Calculations on Al on Si's site next to Cl on C's site in 4H-SiC (P63mc) (4H polytype, charge -2, on the C site with 4 Si at 1.88 to 1.90 Å and the Si site with 4 C at 1.88 to 1.89 Å) with r2SCAN (remark: such values missed their lab check; the frozen core may make Si's shifts 10 to 20% too large) yield a defect-induced change in the 2p binding energy of one silicon atom 2.7 Å from the center of the defect (initial-state model, relative to the perfect crystal) of 0.34 eV, an initial-state Si 2p core-level binding-energy shift relative to the perfect crystal (single atom 3.1 Å from the defect center, lower value of the 2 inequivalent sites at that distance) of -1.31 eV, a Si 2p BE shift vs. defect-free bulk in the initial-state approximation (single atom 3.1 Å from the defect centre, higher-valued of 2 environments at this distance) of -1.17 eV, an initial-state chemical shift of the Si 2p binding energy with respect to the defect-free host, averaged over 3 atoms located 3.2 Å from the center of the defect of -0.68 eV and an initial-state chemical shift of the Si 2p binding energy with respect to the defect-free host, averaged over 3 atoms located 3.8 Å from the center of the defect of -0.52 eV.